DFT results

At the r2SCAN level, garnet-type Ca3Ga2Ge3O12 shows a mean phonon frequency (Ca) of 234 cm-1, a mean phonon frequency (Ga) of 228 cm-1, a mean phonon frequency (Ge) of 302 cm-1 and a mean phonon frequency (O) of 470 cm-1.
According to HSE06, conduction electrons in Bi2Li3Pr (P-3m1, #164) has a Seebeck coefficient at 900 K (doping 1e+18 per cm³) of -4 μV/K, a Seebeck coefficient at 900 K (doping 1e+19 per cm³) of -16 μV/K, a Seebeck coefficient at 900 K (doping 1e+20 per cm³) of -111 μV/K and a Seebeck coefficient at 900 K (doping 1e+21 per cm³) of -108 μV/K.
According to r²SCAN with spin–orbit coupling, conduction electrons in ordered Mg0.25Hg0.75Te (I-42m, #121) (remark: The undoped crystal's own electrons and holes change the coefficient by 10 μV/K or more up to 10¹⁸ per cm³ at 600 K and up to 10¹⁸ at 900 K, and the second set's often at heavier doping and lower temperature too. Those values hang on the gap, and on giving electrons and holes the same relaxation time. r2SCAN usually makes a gap too narrow. HSE06 gives these bands a gap of 0.54 eV) has a highest power factor over relaxation time (with a coefficient of at least 100 microvolt per K, 600 K) of 1.9 ×10¹⁰ W/(m K² s) and a highest power factor over relaxation time (with a coefficient of at least 100 microvolt per K, 900 K) of 4.0 ×10¹⁰ W/(m K² s).
According to r2SCAN, ordered Zr0.25Ti0.75N (Cmmm, #65) has a percent change of axes for 1 percent of volume (a) of 0.33, a percent change of axes for 1 percent of volume (b) of 0.32 and a percent change of axes for 1 percent of volume (c) of 0.35.